{"formula": "monoclinic hafnium(IV) oxide", "sg": "P2₁/c, no. 14", "case": "Li-N pair (Liᵢ–N_O), charge -1, spin 1/2, on the O site with 4 Hf at a mean 2.20 Å, about C1 symmetry, nucleus: Hf with 7 O at 2.04 to 2.26 Å, 5.76 Å from the atom with the most spin", "xc": "DD-PBE0 on HSE06 geometries", "remark": "this charge is never the stable one", "net spin on the atom (in its Voronoi cell) [electrons]": 0.014}
{"formula": "4H-carborundum", "case": "C-Ti pair (Cᵢ–Ti_Si), 4H polytype, charge -1, spin 1/2, on the quasi-cubic site of Si, about Cs symmetry, nucleus: Si with 4 C at 1.80 to 1.90 Å, 2.62 Å from the atom with the most spin, mean of 2 alike", "xc": "DD-PBE0 on HSE06 geometries", "net spin on the atom (in its Voronoi cell) [electrons]": 0.046}